First-principles data

## an N vacancy near the interface of SiO2 on GaN(1-100), 1.8 Å into the GaN from interface 2, at a site bonded to 4 Ga
HSE06 hybrid DFT results
remark: one site in one model; the defect moves or rebonds away from this site; its rebonding leaves an atom further out short of a bond; not converged with the cell's size; a charge may be bound only by the small cell; this method missed its lab check
effective Hubbard correlation energy U of the defect at charge +2: -1.41 eV

## bare NiAl(110), ordered monolayer of the phosphonic acid C18H39O3P (R-PO(OH)2 → RPO3H* + ½ H2, R = octadecyl)
BEEF-vdW on rev-vdW-DF2 geometries results
remark: not checked against measurements; a small difference, which magnifies errors
reaction energy ΔE_r per molecule inserted into the monolayer (from 3.46 to 4.33 molecules/nm², negative if downhill): -4.5 eV

## tetragonal lead titanate (No. 99), Rh_Ti center
r2SCAN meta-GGA results
remark: the spin is unsure
m_loc(Rh), q = 0, PAW-sphere projection: 0.54 μ_B

## titanium trialuminide (No. 139), freestanding 3.21 nm thick membrane with (001) surface orientation, made, tI8 D0₂₂ lattice, 15 layers thick, both surfaces Al-terminated, at 300 K, conduction along [110]
RPBE on rescaled r2SCAN geometries results
remark: not checked against measurements
ballistic conductance per width G/W at -0.2 eV relative to the Fermi level: 18.7 G₀/nm
ballistic conductance per width G/W at -0.1 eV relative to the Fermi level: 16.8 G₀/nm
ballistic conductance per width G/W at +0.1 eV relative to the Fermi level: 15.3 G₀/nm
ballistic conductance per width G/W at +0.2 eV relative to the Fermi level: 14.7 G₀/nm

## IGZO (No. 10), W_In–Fᵢ pair, Ga and Zn ordered in rows, charge +1, spin 1/2, on the In site with 6 O at a mean 2.19 Å, about Cs symmetry, nucleus: W with 6 O at 1.74 to 2.08 Å, part of the defect and with the most spin
PBEsol on HSE06 geometries results
remark: sensitive to the k-mesh
Voronoi atomic spin population ρ: 0.635 electrons

## Cd1 Mg3 Te4 (No. 215), N_Te center, ordered alloy
DD-RSH-CAM results
remark: a lower state may be missing; this method missed its lab check on levels
ZPL energy for electron capture by the 0 charge state: 2.46 eV
d_FC (electron capture, initial charge state 0): 1.82 eV
average phonon energy for electron capture in charge state 0: 20 meV
lower bound on the Huang–Rhys factor S for electron capture in charge state 0: 89.1
classical barrier for nonradiative electron capture in the 0 charge state: 0.06 eV

## gallium nitride, Be_Ga–Fe_Ga pair, most stable configuration of each charge state
r2SCAN meta-GGA results
remark: not checked against measurements
ΔV_rel (q = -1, E_F = E_V): -6.2 Å³
relaxation volume (charge state -1, electron reservoir at the CBM): -11.9 Å³
dE_f/dε_∥ ((001) biaxial strain, tension positive, charge state -1, E_F = E_VBM): 143 meV/%
dE_f/dε for uniaxial stress ∥ [100] (ε > 0 in tension, q = -1, E_F = E_VBM, min. over orientations): 47 meV/%
formation energy change per unit tensile strain under [100] uniaxial stress, highest value over orientations, q = -1, E_F at the valence band maximum: 51 meV/%

## Bi monomer at an A step (square microfacet) on Ag(111)
RPBE results
remark: the same calculation in r2SCAN+rVV10 missed its lab check on metal adatoms
E_ads(step foot) relative to the gas-phase atom (negative = exothermic): -2.558 eV

## single C adatom on bare CoSi2(111), ending in a Si-Co-Si trilayer
RPBE results
remark: the same calculation in r2SCAN+rVV10 missed its lab check on barriers
activation energy for adatom hopping along the easiest direction: 0.698 eV

## bare (1̄11) surface of monoclinic HfO₂, C atom (bonded to 3 H and C) of intact adsorbed EtCOOH, coverage = 0.76/nm2
HSE06 ΔSCF on r2SCAN+rVV10 geometries results
remark: not checked against measurements; at best metastable, as a reacted form is lower; a bond of the surface opens
C 1s BE shift relative to the free EtCOOH molecule (C bonded to 3 H and C): -1.12 eV

## gas-phase reaction Mo(CO)5 + Si(NH2)(OSiH3)3 → MoH(NHSi(OSiH3)3)(CO)5, second reactant: a molecular model of an amino group on oxide; surface modeled: silicon oxynitride
PBE0-D3(BJ)//ωB97X-D3(BJ) results
remark: not checked against measurements; the pair has a much lower bound form, so the molecule may stay on the site instead; the path may end in a higher isomer of the product
Δ_rH(298 K): 23.9 kJ mol⁻¹

## a-InZnO (In:Zn = 1:1), O atom (bonded to 4 In; to 3 In without the defect; 2.91 Å from the defect) at interstitial H (charge -1; as H on metal; nearest metals In at 1.8 Å, Zn at 2.6 Å, In at 3.1 Å, Zn at 3.1 Å and Zn at 3.1 Å)
LAK on r2SCAN geometries results
remark: such values missed their lab check; a learned potential made the glass; usually not the lowest form at this charge
nuclear quadrupole coupling constant C_Q of ¹⁷O: 2.88 MHz

## the aqueous cleavage of the Si-N bond of SiF3-NHSiH3 (a cluster model of silicon nitride) by water (helped by H2SO4), 3 further explicit waters, etchant at 1 mol/L, its parts already together, associative path
r2SCAN-D4/SMD//B3LYP-D4 results
remark: this method missed its lab check; no saddle was found, so a constrained structure stands in for it; in ωB97M-V/SMD it lies below a neighboring minimum, so is no barrier from that side
free energy of TS1 (Si–O formation with H transfer) relative to the isolated reactants at 25 °C: 33.0 kJ mol⁻¹

## amorphous phase of In-Ga-Zn-O with 3:2:1 cation stoichiometry, O atom (neighbours Ga at 1.88 Å (which has 4 O), Ga at 1.90 Å (5 O), In at 2.41 Å (6 O), In at 2.43 Å (5 O); 2.47 Å from the defect) at interstitial H (charge -1; as H on metal; nearest metals In at 1.8 Å, Ga at 1.9 Å, Ga at 2.3 Å, In at 2.6 Å and Ga at 3.7 Å)
HSE06 ΔSCF on r2SCAN geometries results
remark: not checked against measurements; a learned potential made the glass; usually not the lowest form at this charge; includes a lasting rearrangement of the glass; without the cell's charged background, about 0.2 eV higher per unit of positive charge
E_B(O 1s) − ⟨E_B(O 1s, defect-free film)⟩: 0.17 eV

## a-GaZnO (Ga:Zn = 2:1), O atom (neighbours Ga at 1.84 Å (which has 4 O), Ga at 1.87 Å (4 O), Zn at 1.93 Å (4 O)), defect-free, melt-quenched sample 5
r2SCAN ΔSCF results
remark: not checked against measurements; a learned potential made the glass
E_B(O 1s) − ⟨E_B(O 1s, defect-free film)⟩: 0.17 eV

## a-GaZnO (Ga:Zn = 5:1), Zn atom (bonded to 4 O; 2.82 Å from the defect) at interstitial H (charge -1; as H on metal; nearest metals Zn at 1.7 Å, Ga at 1.7 Å, Zn at 2.8 Å, Ga at 3.1 Å and Ga at 3.1 Å)
HSE06 on r2SCAN geometries results
remark: such values missed their lab check; a learned potential made the glass; usually not the lowest form at this charge
nuclear quadrupole coupling constant C_Q of ⁶⁷Zn: -17.6 MHz

## LaF3(0001), top La atom (originally bonded to 9 F) carrying 2 acnac (the surface has 2 F fewer; acnac = 4-iminopent-2-en-2-olate), 1.33 nm² cell
r2SCAN+rVV10 results
remark: a state may be metastable
La Bader charge: 2.36 e
total Bader charge on the ligands: -1.41 e
Δz of the La atom (positive outward): 0.14 angstrom
shortest bond distance from the La atom to the surface: 2.38 angstrom
N_b(La–surface), remaining: 7

## a-GaZnO (Ga:Zn = 1:2), O atom (of those within 4 Å) whose 1s level changes most at interstitial H (charge -1)
LAK on r2SCAN geometries results
remark: such values missed their lab check; a learned potential made the glass; some sites include a lasting rearrangement of the glass; most sites probably have a lower form
site-averaged magnitude of C_Q for ¹⁷O coordinated to 1 Ga and 3 Zn (6 sites): 2.83 MHz
magnitude of the ¹⁷O quadrupole coupling constant C_Q (e²qQ/h), mean of 5 sites bonded to 4 Zn: 2.60 MHz

## Hf₀.₅Zr₀.₅O₂ in the antipolar Pbca structure with a cation-site Sn doping level of 6.25%, polar-phase (111) in-plane lattice, ε_∥ = +2%, this phase in its lowest-energy epitaxial orientation, single quasirandom Hf₁₅Zr₁₅Sn₂O₆₄ supercell
DFT-LDA results
remark: not checked against measurements
total energy difference with respect to the Pca2_1 ferroelectric film: -1.9 meV per formula unit

## Ni/Si-terminated NiSi(010) with F in a subsurface interstitial position, axes b < a < c, weakest-bound atom of a 5.2 F atoms/nm² adlayer (3 per cell), rest left on the surface, most stable site within 2.15 Å below the surface
rev-vdW-DF2 results
remark: a host atom moved far off its site; metastable, as a structure with a displaced host atom lies lower
signed vertical distance of F above the clean slab's top atoms: -1.61 angstrom
closest fluorine–silicon contact distance: 1.69 angstrom
d(F–F) to the nearest other atom of the adlayer: 4.48 angstrom
q_Bader(F): -0.91 e

## an As dangling bond (backed by three Ga) near the interface of HfO2 on GaAs(110), 1.3 Å into the GaAs from interface 1, the upper (110) face of GaAs against HfO2, total charge +1, reaction: As-H + H in a bond of the channel → bare As + H2
r2SCAN meta-GGA results
remark: one path at one site in one model; the bonds that change differ from those named; the products have a lower arrangement; only H's modes are counted; not checked against measurements
zero-point energy correction to the forward activation energy, with hydrogen: -0.119 eV
forward-barrier shift from zero-point motion with deuterium: -0.084 eV
ZPVE correction to the reverse reaction barrier with H: -0.132 eV
ΔE_ZPE,rev (D): -0.093 eV
zero-point energy of the products minus that of the reactants, with hydrogen: 0.013 eV
ZPE correction to the reaction energy (D): 0.009 eV

## amorphous phase of In-Ga-Zn-O with 1:3:6 cation stoichiometry, Zn atom (bonded to 4 O; 3.40 Å from the defect) at an O vacancy with one H 2.4 Å away (charge -1; as H on metal; the missing O was bonded to 2 In, 1 Ga and 1 Zn; the metals nearest to the vacant site are In at 1.7 Å, Ga at 1.9 Å, Zn at 2.3 Å, In at 2.6 Å and Zn at 3.4 Å)
LAK on r2SCAN geometries results
remark: such values missed their lab check; a learned potential made the glass; it may ionize in a larger cell; metals trap two of the electrons, and in HSE06 such forms are almost never as stable as charge +1
nuclear quadrupole coupling constant C_Q of ⁶⁷Zn: 24.0 MHz

## freestanding (1̄11)-oriented monoclinic Hf₀.₅Zr₀.₅O₂ (P21/c) thin film with a thickness of 6 cation layers, Hf and Zr in alternate planes, bare, doped with 1 La for Hf and 1 F for O per 44 Å² cell, dopants in the second cation layer
r2SCAN+rVV10 results
remark: not checked against measurements; the k-mesh can miss a band edge
dopant-side surface ionization potential: 7.07 eV
IP (far surface): 6.60 eV
surface electron affinity on the side of the slab closer to the dopants: 3.34 eV
electron affinity of the far surface: 2.87 eV
theoretical energy gap (counting any surface states): 3.73 eV

## a-InZnO (In:Zn = 1:2), O atom (bonded to 2 In and 2 Zn at 2.02 to 2.20 Å), defect-free, melt-quenched sample 5
r2SCAN with semicore states results
remark: such values missed their lab check; a learned potential made the glass
nuclear quadrupole coupling constant C_Q of ¹⁷O: -3.15 MHz